First-principles data

r2SCAN run on PtCo4Mo [F-43m], vanadium dopant on a Mo site, site fraction 1/4 (remark: doubtful) finished: DOS within ~0.4 eV of E_F = 0.973 states/eV per atom, spin polarization near the Fermi level = -50.96 %, net spin magnetization integrated over the cell = 23.71 Bohr magnetons, largest atomic spin magnetic moment = 1.944 Bohr magnetons
r2SCAN run on V4AlC2P [P-6m2] finished: DOS within ~0.4 eV of E_F = 0.483 states/eV per atom
r2SCAN run on ZrScBa2O6 [Fm-3m], C dopant on an O site, site fraction 1/18 finished: DOS within ~0.4 eV of E_F = 0.071 states/eV per atom
PBEsol run on PdAu5 [P2/m] finished: DOS within ~0.4 eV of E_F = 0.305 states/eV per atom
vdW-DF2 run on CuYP [I41md] finished: DOS within ~0.4 eV of E_F = 0.427 states/eV per atom
HISS run on Co2MnScC [P2/m], neutral vacant Co site, simulation box of 30 atoms finished: DOS within ~0.4 eV of E_F = 0.174 states/eV per atom, spin polarization near the Fermi level = 54.24 %, net spin magnetization integrated over the cell = 33.42 Bohr magnetons, largest atomic spin magnetic moment = 3.280 Bohr magnetons
HISS run on GaMn [R-3m], Re dopant on a Mn site (site 1 of 3), site fraction 1/13 finished: DOS within ~0.4 eV of E_F = 0.332 states/eV per atom, spin polarization near the Fermi level = -34.47 %, net spin magnetization integrated over the cell = 44.96 Bohr magnetons, largest atomic spin magnetic moment = 4.032 Bohr magnetons
r2SCAN run on Zn6AgTi [P4/mmm], Li dopant on a Zn site (next to 2 Ag, 2 Ti and 8 Zn), site fraction 1/24 finished: DOS within ~0.4 eV of E_F = 0.346 states/eV per atom
LDA run on ZnV4GeC2 [P-6m2], S dopant on a C site, site fraction 1/8 finished: DOS within ~0.4 eV of E_F = 0.668 states/eV per atom
LDA run on AlZnCa [C2/m] finished: DOS within ~0.4 eV of E_F = 0.487 states/eV per atom
PBEsol run on Al6Fe [Cmcm], Sn dopant on a Fe site, 16.7% Sn doping finished: DOS within ~0.4 eV of E_F = 0.428 states/eV per atom
r2SCAN run on AgRh2Hf [P4/mmm], neutral Hf-on-Ag antisite defect, simulation box of 32 atoms (remark: doubtful) finished: DOS within ~0.4 eV of E_F = 0.425 states/eV per atom